| formula | case | theory | remark | mean static relative permittivity at constant strain | static dielectric constant perpendicular to the film plane at constant strain | average high-frequency dielectric constant ε∞ | εa at fixed strain (static, long axis) | ε22^S (static) | static dielectric constant parallel to the polarization axis c at constant strain |
|---|---|---|---|---|---|---|---|---|---|
| yttrium-doped HfO2 in the polar Pca2_1 phase, Y on 12.5% of cation sites with compensating V_O on 3.12% of O sites | (111) film, equibiaxial strain -2%, one SQS realization, cell contents Hf28Y4O62 | DFT-r2SCAN | not checked against measurements | 21.3 | 22.3 | 4.57 | 18.9 | 22.0 | 22.9 |